First-principles data

- tetragonal LiNiVO₄ (No. 95): r²SCAN+U rigidity modulus 73 GPa, Young's modulus (Y) 185 GPa
- AgCu2SbSe4 (I-42m): r2SCAN rigidity modulus 19 GPa, Young's modulus (Y) 51 GPa
- tetragonal Sr₂SnO₄ (No. 138): r²SCAN+rVV10 rigidity modulus 57 GPa, Young's modulus (Y) 149 GPa
- cubic PbGe₃Te₄ (No. 221): r²SCAN+rVV10 rigidity modulus 40 GPa, Young's modulus (Y) 94 GPa